At the rev-vdW-DF2 level, a 4-atom Sb cluster on Si(111), with one H on each top Si atom (lowest form found, unreacted with the surface) (remark: the same calculation in r2SCAN+rVV10 missed its lab check; rests on an intact structure that is metastable against reacting with the surface) shows a cluster binding energy per atom vs. separated adatoms on the surface (positive = bound) of 2.33 eV, an adatom detachment energy (one atom, final state an isolated adatom) of 3.80 eV and a ΔE of fission into supported clusters of size 2 and 2 of 2.95 eV.